Calculated properties

| compound | system | theory | remark | segregation energy from its most stable form, off the lattice sites beside an empty Cu site, in bulk CuAl2 (negative if bound) [eV] |
|---|---|---|---|---|
| chlorine substituted for copper at the (112)[1$\bar{1}$0] symmetrical tilt grain boundary in theta-CuAl$_2$ | substituting for Cu 1.6 Å from the boundary plane, one solute atom per 0.83 nm² | r2SCAN | not checked against measurements; the solute relaxes over 1 Å off that site | -1.02 |